First-principles data

Task: estimate the rev-vdW-DF2//r2SCAN+rVV10 result for the reaction O-H* + SbI3 → O-SbI2* + HI (first ligand exchange) on α-cristobalite SiO2(101) with 4.9 single silanols per nm² (1.63 nm² cell) (remark: not checked against measurements).
Answer: adsorption energy of the reactant before it reacts (negative values mean binding) -0.68 eV, net reaction energy including product desorption, from separated reactants to separated products 0.51 eV, reaction energy from separated reactants to separated products, best site found 0.30 eV, ΔE_rxn from the separated reactants to the adsorbed products, prior to desorption 0.12 eV and energy of desorption of the gaseous product 0.39 eV